Computed values

amorphous Al2O3 on amorphous InGaZnO4, O atom (bonded to 3 Al at 1.74 to 1.90 Å; 2.5 Å from the defect's centre; 5.1 Å into the amorphous Al2O3 from the interface) at an O vacancy (charge 0; 5.1 Å into the amorphous Al2O3 from the interface) in a stack / HSE06 ΔSCF (remark: atoms' shifts narrowly missed their lab check; one small model of the interface; the band offset between the layers probably has the wrong sign) / O 1s binding energy shift relative to the average inside the defect-free amorphous InGaZnO₄: -0.10 eV
SiTi (Pnma), substitutional carbon on the silicon site / r2SCAN meta-GGA / Ω_rel (supercell size: 192 sites): -11.0 Å3 / nearest defect atom–Si distance: 2.32 Å / Q_Bader(C), defect atom: -1.77 e